DFT results

1. isolated neutral Ga–As atom pair, lowest electronic state found, head-on collision, by centre-of-mass energy: scalar-relativistic PBE0 (remark: not checked against measurements) distance of closest approach (at 1000 eV) 0.581 Å, distance of closest approach (at 3000 eV) 0.4046 Å
2. amorphous Ga2O3 (a-Ga2O3), Ga atom (bonded to 6 O; 3.94 Å from the defect) at interstitial H (charge -1; as H on metal; nearest metals Ga at 1.7 Å, Ga at 1.8 Å, Ga at 2.6 Å, Ga at 3.2 Å and Ga at 3.4 Å): r²SCAN (remark: such values missed their lab check; a learned potential made the glass; usually not the lowest form at this charge) quadrupole coupling C_Q of ⁷¹Ga 11.4 MHz, field-gradient asymmetry η 0.73
3. InGaZnO4 (P2/m), Li on Zn's site next to interstitial F, with its cations ordered, in its lowest form at each charge: HSE06 (remark: not checked against measurements) relaxation volume (charge -1, Fermi level at the valence band top) 7.0 Å³, relaxation volume (charge -1, Fermi level at the conduction band bottom) 3.3 Å³
4. aqueous cleavage of the Ge-Ge bond of Ge(GeH3)(OH)2-GeH3 (a cluster model of germanium) by HF with HCl, 3 further explicit waters, etchant at 1 mol/L, its parts already together, an alternative to the lowest path found, associative path: ωB97M-V/SMD//B3LYP-D4 (remark: this method missed its lab check; ωB97M-V's barriers for Ge and SiGe are far above those from measured etch rates) Gibbs energy barrier at 25 °C (largest rise from the reactants or any minimum reached first) 141.6 kJ/mol
5. B2 CaPd, r2SCAN structure: LAK ballistic conductance per area (across the (001) plane) 0.411 ×10¹⁵ S/m², ballistic conductance per area (across the (110) plane) 0.462 ×10¹⁵ S/m², ballistic conductance per area (across the (111) plane) 0.470 ×10¹⁵ S/m²
6. acetylacetonate (acac) adlayer on Rh(211), 1.78 nm² cell, acac: acetylacetonate: r2SCAN+rVV10//rev-vdW-DF2 (remark: not checked against measurements; the slab's lower magnetic state isn't used) mean formation energy per adsorbate (0.6 per nm², against CH4(g), H2O(g) and H2(g)) 3.96 eV, mean formation energy per adsorbate (1.1 per nm², against CH4(g), H2O(g) and H2(g)) 3.93 eV, mean formation energy per adsorbate (1.7 per nm², against CH4(g), H2O(g) and H2(g)) 4.00 eV, mean formation energy per adsorbate (2.2 per nm², against CH4(g), H2O(g) and H2(g)) 3.99 eV, mean formation energy per adsorbate (2.8 per nm², against CH4(g), H2O(g) and H2(g)) 4.37 eV, mean formation energy per adsorbate (3.4 per nm², against CH4(g), H2O(g) and H2(g)) 4.72 eV
7. beta-silicon nitride (P63/m, #176), native Si interstitial (Si(i)), charge +3, spin 1/2, about Cs symmetry, nucleus: N with 3 Si at 1.74 to 1.76 Å, 1.74 Å from the atom with the most spin: HSE06 principal ¹⁴N hyperfine value (smallest in size) 2.19 MHz, principal ¹⁴N hyperfine value (middle in size) 2.42 MHz, principal ¹⁴N hyperfine value (largest in size) 27.1 MHz, core-polarization part of the isotropic ¹⁴N hyperfine coupling -8.13 MHz
8. slab model of the orthorhombic Pca21 HfO2 (001) surface (free-standing, 6 cation layers), polar axis c, 1×2 cell, with 2 × (OH⁻ added on the positive face and H⁺ added on the negative face), doped with 1 Ca for Hf and 1 O vacancy per 52 Å² cell, dopants in the outermost cation layer at the polarization's positive face: r2SCAN on r2SCAN+rVV10 geometries (remark: the same calculation in r2SCAN+rVV10 missed its lab check) segregation energy from the film's middle (negative if favorable) -0.448 eV per Ca
9. anatase-type TiO2 with Ti-site co-doping by 1 Be and 1 W per 8 formula units, lowest arrangement found, stress-free, space group P1, the ideal anatase cell's axes a ≤ b, single domain at 0 K and fixed strain: LDA (remark: the same calculation in r2SCAN+rVV10 missed its lab check; the cell is polar, so this may be a frozen ferroelectric's response) lowest principal static permittivity 22.9, middle principal static permittivity 39.6, highest principal static permittivity 40.4
10. (In, Cl) co-doped rutile TiO2 with 2 In replacing Ti and 2 Cl replacing O in 8 formula units, lowest arrangement found, stress-free, space group Imma, the ideal rutile cell's axes a ≤ b, single domain at 0 K and fixed strain: PBEsol (remark: the same calculation in r2SCAN+rVV10 missed its lab check; undoped rutile TiO2 comes out much too soft) mean static permittivity 153, static permittivity along a 212, static permittivity along b 212, static permittivity along c 36.2
11. the reaction SiHCl3* → SiCl3* + H* on Si-terminated Mo3Si(110): RPBE//rev-vdW-DF2 (remark: not checked against measurements) reaction energy (each species adsorbed separately) -0.56 eV
12. Ge(100)-(2×1), with one Cl on each dimer atom: HSE06//r2SCAN+rVV10 (remark: a thin slab's edges, which may be those of its other face) valence band maximum relative to the vacuum level -6.64 eV, conduction band minimum relative to the vacuum level -4.96 eV
13. non-crystalline SiO2, reaction Si-O + HCl → Si-Cl + H-O of one molecule with one Si-O bond, at one 1.62 Å bond picked as typical, with the attacked Si bonded to 4 O, and the leaving O to 2 Si at an angle of 140° to the bond: transition-state theory on r2SCAN+rVV10 (remark: not checked against measurements; a learned potential made the glass; may be several orders of magnitude too high; the attacked bond doesn't fully break; no tunnelling or back reaction) log10 of the rate constant in s⁻¹ (once the molecule is beside the bond, 25 °C) -23.3, log10 of the rate per bond in s⁻¹ (in equilibrium with the gas at 1 bar, 25 °C) -23.3
14. wurtzite GaN with 33.3% Sc on the cation sublattice, (0001) film at +3% biaxial strain, one quasi-random Ga32Sc16N48 cell, lowest unconstrained path found for polarization reversal in 48 formula units: HSE06 on r2SCAN+rVV10 geometries (remark: not checked against measurements) switching barrier 61.5 meV per formula unit
15. CuAu-I ordered As2GaIn (P-4m2, #115), interstitial P diffusion, an ordered alloy, path: the lowest for long-range travel within one plane, charge +1: HSE06 (remark: a rival form or path lies close; not checked against measurements) migration volume (positive if pressure raises the barrier) -4.0 Å³, slope of the migration barrier with tensile biaxial strain in the (001) plane 98 meV/%, slope of the migration barrier with tensile strain under uniaxial stress along [100] of the tetragonal cell (minimum over orientations) 33 meV/%, slope of the migration barrier with tensile strain under uniaxial stress along [100] of the tetragonal cell (maximum over orientations) 64 meV/%
16. amorphous Ga-Zn mixed oxide with a molar Ga-to-Zn ratio of 1:5, O atom (neighbours Ga at 1.90 Å (which has 3 O), Zn at 2.00 Å (4 O), Zn at 2.00 Å (4 O), Zn at 2.03 Å (4 O); 2.86 Å from the defect) at an O vacancy holding one H (charge -1; as H on metal; the missing O was bonded to 1 Ga and 2 Zn; nearest metals Zn at 1.8 Å, Zn at 2.1 Å, Zn at 2.7 Å, Zn at 2.7 Å and Ga at 2.9 Å): LAK on r2SCAN geometries (remark: such values missed their lab check; a learned potential made the glass; metals trap two of the electrons, and in HSE06 such forms are almost never as stable as charge +1) quadrupole coupling C_Q of ¹⁷O -2.76 MHz, field-gradient asymmetry η 0.55
17. hydroxylated wurtzite ZnO(10-10), with 3.0 terminal OH, 3.0 bridging OH and 3.0 H2O per nm², surface Zn atom (bonded to 4 O; 2.6 Å below the surface's top heavy atom; one of 8 alike): HSE06 ΔSCF on r2SCAN+rVV10 geometries (remark: its calibration, in a metal, may not carry over) core-level Zn 2p3/2 binding energy (from the vacuum level, calibrated to one measured line) 1026.08 eV
18. Si2N2O (Cmc21), F on O's site next to a vacancy of N, charge -1, spin 1/2, about C1 symmetry, nucleus: Si with 1 O at 1.64 Å, 2 N at 1.74 to 1.76 Å and 1 Si at 2.52 Å, 3.6 Å from the atom with the most spin: DD-PBE0 on HSE06 geometries (remark: the isotropic part lacks core polarization) isotropic ²⁹Si hyperfine coupling a -252 MHz, axial ²⁹Si hyperfine coupling b (A∥ = a + 2b) -11.2 MHz
19. polar orthorhombic (Pca21) ZrO2 with La on 3.12% of the cation sites, Y on 3.12% of the cation sites and compensating vacancies on 1.56% of the O sites, stress-free, one quasi-random Zr30LaYO63 cell, uniform polarization reversal through the tetragonal structure: LDA (remark: the same calculation in r2SCAN+rVV10 missed its lab check; real films switch at far lower fields) intrinsic coercive field from the path's steepest slope (forward) 9.1 MV/cm, intrinsic coercive field from the path's steepest slope (backward) 7.2 MV/cm
20. amorphous In-Ga-Zn oxide (In:Ga:Zn = 3:2:1), O atom (bonded to 2 In and 1 Ga; 3.96 Å from the defect) at interstitial H (charge -1; as H on metal; nearest metals In at 1.7 Å, Zn at 2.8 Å, In at 3.1 Å, Ga at 3.2 Å and Ga at 3.2 Å): LAK on r2SCAN geometries (remark: such values missed their lab check; a learned potential made the glass; usually not the lowest form at this charge) quadrupole coupling C_Q of ¹⁷O 3.87 MHz
21. manganese substituting for scandium at the Σ3 (112)[1-10] symmetric tilt grain boundary in L1_2 Al3Sc, one solute atom per 1.64 nm²: PBEsol (remark: not checked against measurements; the cut leaves faces that lie above the crystal's plain ones) Rice-Wang change in the work of separation per solute atom (negative if embrittling) (solute at its most stable site on either fracture surface) -0.22 eV
22. rutile cell of 12 TiO2 formula units with 1 Ti replaced with Mg and 1 O atom removed, lowest arrangement found, stress-free, space group Pm, the ideal rutile cell's axes a ≤ b: PBEsol (remark: not checked against measurements) lattice constant a 4.604 Å, lattice constant b 4.604 Å, lattice constant c 2.960 Å, volume per formula unit 31.36 Å³, largest deviation of a cell angle from 90° 1.1 degrees
23. aqueous conversion of [Ti(H3SiO4)(OH)5]²⁻ (octahedral, singlet, ligand bound by 1 O, protonated at O ×3) to [TiO(H2SiO4)(OH)2]²⁻ (tetrahedral, singlet, ligand bound by 1 O, protonated at O ×2), balanced by liquid water; ligand, in any protonation state: silicate: ωB97M-V/SMD//B3LYP-D4 with no outer waters (remark: not checked against measurements) standard Gibbs energy change at 25 °C -9.0 kJ/mol
24. bixbyite In2O3 (Ia-3), interstitial H next to interstitial O, charge -1, C3 symmetry, local vibrational mode: the highest of 5, mainly a stretch of O-H: HSE06 at r2SCAN's lattice harmonic wavenumber 3769 cm-1
25. gas-phase reaction [In(OiPr)3]2 → 2 In(OiPr)3: a collision-limit estimate on r2SCAN-D4//PBE0-D3(BJ) (remark: not checked against measurements) log10 of an upper bound on the high-pressure rate constant in s⁻¹ (200 °C) -4.9, log10 of an upper bound on the high-pressure rate constant in s⁻¹ (300 °C) -0.6, log10 of an upper bound on the high-pressure rate constant in s⁻¹ (400 °C) 2.3
26. the aqueous equilibrium [Fe(C6H4O2)(H2O)4]⁺ + C6H4O2²⁻ ⇌ [Fe(C6H4O2)2(H2O)2]⁻ + 2 H2O, ligand, in any protonation state: catecholate: LC-ωPBE-D3(BJ)/SMD//B3LYP-D4 with no outer waters (remark: the same calculation in ωB97M-V/SMD missed its lab check; the method's mean absolute error on like measurements is 8.8 log units; a ligand is largely a radical, so the oxidation state is only formal) log10 of the binding constant at 25 °C 26.8
27. the gas-phase reaction Nb(NEt2)5 → Nb(NHEt)(NEt2)4 + C2H4: ωB97M-V//PBE0-D3(BJ) (remark: not checked against measurements) activation enthalpy at 298 K (one step) 270.3 kJ/mol, Gibbs energy of activation at 298 K and 1 bar (one step) 269 kJ/mol, Gibbs energy of activation at 500 K and 1 bar (one step) 268 kJ/mol, Gibbs energy of activation at 700 K and 1 bar (one step) 267 kJ/mol
28. Fe adatom on free-standing 1H-MoS2 monolayer with a θ = 21.8° 5-7 tilt GB featuring Mo-Mo bonds: HSE06+rVV10 on r2SCAN+rVV10 geometries (remark: the same calculation in r2SCAN+rVV10 missed its lab check) binding energy (at its deepest site, against the free atom, positive if bound) 4.05 eV, energy relative to the free atom (at the transition state for passing through) -3.14 eV, energy relative to an adatom on the pristine sheet (at its deepest site) -3.02 eV, energy relative to an adatom on the pristine sheet (at the transition state for passing through) -2.11 eV
29. an isolated pair of neutral Si and Co atoms, lowest electronic state found, head-on collision, by centre-of-mass energy: scalar-relativistic PBE0 (remark: not checked against measurements) distance of closest approach (at 1 eV) 1.595 Å, distance of closest approach (at 3 eV) 1.508 Å, distance of closest approach (at 10 eV) 1.330 Å, distance of closest approach (at 30 eV) 1.114 Å, distance of closest approach (at 100 eV) 0.877 Å, distance of closest approach (at 300 eV) 0.671 Å
30. amorphous In-Ga-Zn-O (In:Ga:Zn = 1:1:4), O atom (bonded to 1 In, 1 Ga and 1 Zn; 2.72 Å from the defect) at interstitial H (charge -1; as H on metal; nearest metals Zn at 1.6 Å, Zn at 1.7 Å, Zn at 2.9 Å, Ga at 3.2 Å and In at 3.5 Å): HSE06 on r2SCAN geometries (remark: such values missed their lab check; a learned potential made the glass; usually not the lowest form at this charge; includes a lasting rearrangement of the glass; the sign means little, as η is near 1) quadrupole coupling C_Q of ¹⁷O 4.91 MHz
31. Si–C cleavage reaction of Si(OH)2F-CH2SiH3 (a cluster modeling SiC or SiCO) with HF in water, 3 further explicit waters, etchant at 1 mol/L, direct path with no adduct: PBE0-D3(BJ)/SMD//B3LYP-D4 (remark: this method missed its lab check; the change with temperature is unreliable) log10 of the Eyring rate per bond in s⁻¹ (80 °C, 1 mol/L of etchant) -11.6
32. adsorbate-free CoSi2(111) cut to expose an intact Si-Co-Si sandwich layer, N atom (bonded to 2 C and Si, and to Si of the surface; one of 2 alike) of intact adsorbed SiH2(NMe2)2, coverage 0.91 per nm²: RPBE ΔSCF on r2SCAN+rVV10 geometries (remark: not checked against measurements; partly dissociated, with a bond stretched by over 18%) core-level N 1s binding-energy shift (relative to N bonded to 2 C and Si in gaseous SiH2(NMe2)2, after adding the adsorbate-free surface's work function) -0.15 eV